[PW6B95-D3(BJ)//ωB97X-D3(BJ)] the gas-phase protolysis WHF5 + H2 → WH2F4 + HF (remark: the same calculation in ωB97M-V missed its lab check on transition metals' reaction enthalpies): reaction enthalpy at 298 K = 78.9 kJ/mol
[r2SCAN-D4//ωB97X-D3(BJ)] the gas-phase ligand exchange IrH3F3 + SiH4 → IrH4F2 + SiH3F (remark: not checked against measurements; a species has a lower, rearranged form; strong spin-orbit coupling is left out; a species is a high-lying quartet, not what would really form): reaction enthalpy at 298 K = -113.2 kJ/mol
[ωB97M-V//ωB97X-D3(BJ)] the gas-phase ligand exchange ZnCl2 + SiH(CH3)3 → ZnHCl + SiCl(CH3)3 (remark: not checked against measurements): reaction enthalpy at 298 K = -7.6 kJ/mol, Gibbs energy of reaction at 100 °C and 1 bar = -8.4 kJ/mol, Gibbs energy of reaction at 200 °C and 1 bar = -9.0 kJ/mol, Gibbs energy of reaction at 300 °C and 1 bar = -9.8 kJ/mol, Gibbs energy of reaction at 400 °C and 1 bar = -10.7 kJ/mol
[r2SCAN-D4//ωB97X-D3(BJ)] vapor-phase ligand metathesis of TaF5 with GeH4 giving TaHF4 and GeH3F (remark: not checked against measurements): reaction enthalpy at 298 K = 127.1 kJ/mol
[PW6B95-D3(BJ)//ωB97X-D3(BJ)] gas-phase reaction Hf(CH3O)(MeCp)2(CH3) + Si(O)(OSiH3)2 → Hf(OSi(OCH3)(OSiH3)2)(MeCp)2(CH3), second reactant: a molecular model of a silanone, which is an Si=O; surface modeled: silica (remark: not checked against measurements): reaction enthalpy at 298 K = -345.7 kJ/mol
[ωB97M-V//ωB97X-D3(BJ)] the gas-phase protolysis Nb(N(CH3)2)5 + CH3OH → Nb(N(CH3)2)4(CH3O) + HN(CH3)2 (remark: this method missed its lab check on transition metals' reaction enthalpies): reaction enthalpy at 298 K = -56.7 kJ/mol, Gibbs energy of reaction at 100 °C and 1 bar = -68.2 kJ/mol, Gibbs energy of reaction at 200 °C and 1 bar = -70.5 kJ/mol, Gibbs energy of reaction at 300 °C and 1 bar = -72.5 kJ/mol, Gibbs energy of reaction at 400 °C and 1 bar = -74.4 kJ/mol
[PBE0-D3(BJ)//ωB97X-D3(BJ)] isolated-molecule (gas-phase) reaction Ti(N(CH3)2)4 + HI → Ti(N(CH3)2)3I + HN(CH3)2 (remark: the same calculation in ωB97M-V missed its lab check on transition metals' reaction enthalpies): reaction enthalpy at 298 K = -107.4 kJ/mol
[PBE0-D3(BJ)//ωB97X-D3(BJ)] gas-phase reaction Sn(CH3O)Cl + CH3OH → Sn(CH3O)2 + HCl: reaction enthalpy at 298 K = 72.3 kJ/mol
[ωB97M-V//ωB97X-D3(BJ)] the gas-phase oxidative addition Rh(Me-amd)(CO)2 + N2H4 → Rh(Me-amd)(NH2)2(CO)2, Me-amd: N,N'-dimethylacetamidinate (remark: this method missed its lab check on transition metals' reaction enthalpies): reaction enthalpy at 298 K = 14.2 kJ/mol, Gibbs energy of reaction at 100 °C and 1 bar = 75.6 kJ/mol, Gibbs energy of reaction at 200 °C and 1 bar = 91.6 kJ/mol, Gibbs energy of reaction at 300 °C and 1 bar = 107.1 kJ/mol, Gibbs energy of reaction at 400 °C and 1 bar = 122.3 kJ/mol
[PW6B95-D3(BJ)//ωB97X-D3(BJ)] protonolysis reaction Al(CH3)3 + CH3C(O)OH → Al(CH3C(O)O)(CH3)2 + CH4 in the gas phase: reaction enthalpy at 298 K = -225.6 kJ/mol
[CCSD(T)//ωB97X-D3(BJ)] gas-phase reaction TaCl4F + HF → TaCl3F2 + HCl (remark: the same calculation in ωB97M-V missed its lab check on transition metals' reaction enthalpies): reaction enthalpy at 298 K = -33.5 kJ/mol
[r2SCAN-D4//ωB97X-D3(BJ)] the gas-phase protolysis ScCl3 + CH3SH → Sc(CH3S)Cl2 + HCl (remark: the same calculation in ωB97M-V missed its lab check on transition metals' reaction enthalpies): reaction enthalpy at 298 K = 70.8 kJ/mol